Calculated properties

orthorhombic Co5IrSc6(010) surface (No. 65), 13.1 Å slab / r2SCAN+rVV10 / vacuum work function: 4.1 eV
hexagonal Co3Ti2Ge(10-10) surface (No. 194), 8.3 Å slab / r2SCAN / vacuum work function: 4.2 eV
TiZrHf2Te8, two-dimensional (2D) nanosheet / AM05 (remark: doubtful) / vacuum work function: 4.9 eV
Ni4PtFeMn4, (110)-oriented slab, with a thickness of about 9 Å, orientation given in the ordered crystal's own axes / r2SCAN / vacuum work function: 3.9 eV
monoclinic MoTa(100) surface (No. 12), 4.0 Å slab / LDA / vacuum work function: 4.0 eV
tetragonal InCu(100) surface (No. 87), 14.1 Å slab / HISS / vacuum work function: 4.2 eV
cubic AlAgPdHf(110) surface (No. 216), 9.1 Å slab / r2SCAN / vacuum work function: 4.1 eV
tetragonal Pd3Fe(100) surface (No. 139), 3.8 Å slab / PBEsol / vacuum work function: 4.9 eV
Y5Ir4Ni (P4/mmm), (110) surface, 7.1 Å film / GAM / vacuum work function: 3.6 eV
hexagonal CuPt3Y2(10-10) surface (No. 194), 4.7 Å slab / HISS / vacuum work function: 3.6 eV
hexagonal TiPo(11-20) surface (No. 194), 9.3 Å slab / HSE06 / vacuum work function: 3.7 eV
hexagonal Co3VZr2(10-10) surface (No. 194), 8.7 Å slab / r2SCAN / vacuum work function: 3.6 eV
InZnSr4, (110)-oriented slab, approx. thickness 8 Å, Ga instead of the outermost In / PBEsol / vacuum work function: 2.8 eV
tetragonal Fe3Ta2La(110) surface (No. 123), 10.7 Å slab / PBEsol / vacuum work function: 3.5 eV
tetragonal ordered Hf2Ge0.5Si0.5(101) surface (No. 124), 10.2 Å slab / r2SCAN / vacuum work function: 3.5 eV
ZrRuPdGa (I-4m2), (100) surface, 6.3 Å film / r2SCAN / vacuum work function: 4.1 eV
hexagonal AlHf6As2(10-10) surface (No. 189), 6.3 Å slab / r2SCAN+SOC / vacuum work function: 3.8 eV
orthorhombic Zr2MgN3(001) surface (No. 62), 14.3 Å slab / mBEEF / vacuum work function: 2.6 eV
Sr3BiS4 (I4/mmm), (100) surface, 6.0 Å film / r2SCAN (remark: doubtful) / vacuum work function: 2.1 eV
orthorhombic NiPdCo3(001) surface (No. 63), 4.0 Å slab / PBEsol / vacuum work function: 5.1 eV
Co3PdNi2 (P3m1), (11-20) surface, 7.6 Å film / PBEsol / vacuum work function: 4.6 eV
monoclinic ordered Sn0.4Si0.2Ge0.4(110) surface (No. 12), 9.7 Å slab / PBEsol / vacuum work function: 4.3 eV
hexagonal Al2Pd4TiHf(11-20) surface (No. 187), 6.3 Å slab / r2SCAN / vacuum work function: 4.5 eV
AuCu3-type In3Yb(111) surface, 5.3 Å slab / r2SCAN+SOC / vacuum work function: 3.6 eV